Within r2SCAN molecular dynamics, the recoil ejection of H from the surface of H-saturated Si(110) (one H per surface Si) after addition of 9.6 H/nm² (PKA: outermost H with 1 H–Si bond to the surface, E$_{PKA}$ = 3.933 eV, direction: outward normal, cell: 1.25 nm², temperature: 0 K, one trajectory) is found to have an out-of-plane kinetic energy of the hydrogen atom at 2.07 fs of 2.78 eV, an out-of-plane kinetic energy of the hydrogen atom at 4.78 fs of 1.28 eV, an out-of-plane kinetic energy of the hydrogen atom at 8.86 fs of 0.56 eV and an out-of-plane kinetic energy of the hydrogen atom at 14.74 fs of 0.27 eV.